- AlNi [C2/m, no. 12], +1% biaxial strain parallel to (010): GGA-PBEsol electronic density of states near the Fermi level (within about 0.2 eV) 0.520 states/eV per atom, ΔE vs. the undeformed cell 1.875 meV per atom, avg. in-plane stress (+ = tension) 2.538 GPa
- VGe3 [Pm-3n], +2.4% uniaxial strain along [111], other dimensions held: DFT-LDA electronic density of states near the Fermi level (within about 0.2 eV) 0.595 states/eV per atom, degree of spin polarisation around E$_F$ -29.12 %, maximum site-projected spin moment 1.797 μ_B
- LiCaIn2 [F-43m]: r²SCAN electronic density of states near the Fermi level (within about 0.2 eV) 0.507 states/eV per atom, mean carrier speed at the Fermi energy 6.225 10⁵ m/s
- NbSiC2 [R3m], +5.4% shear strain between [11-20] and [1-100]: GGA-PBE electronic density of states near the Fermi level (within about 0.2 eV) 0.473 states/eV per atom, mean carrier speed at the Fermi energy 3.307 10⁵ m/s, ΔE vs. the undeformed cell 14.09 meV per atom, shearing stress (τ) 6.729 GPa